With r2SCAN, we obtain for a Ga atom (bonded to 5 O; 3.00 Å from the defect) at interstitial H (charge -1; as H on metal; nearest metals Zn at 1.7 Å, In at 2.1 Å, Zn at 2.9 Å, Ga at 3.0 Å and In at 3.2 Å) in InGaZnO4 in the amorphous state (remark: not checked against measurements; a learned potential made the glass; usually not the lowest form at this charge; includes a lasting rearrangement of the glass; without the cell's charged background, about 0.2 eV higher per unit of positive charge; with the core hole its sign may differ) a Ga 1s XPS binding energy shift (initial-state approximation) referenced to the mean of all Ga sites in the defect-free film of -0.18 eV and an initial-state Ga 1s core-level shift (CLS) from the same atom's binding energy in the pristine structure of 0.15 eV.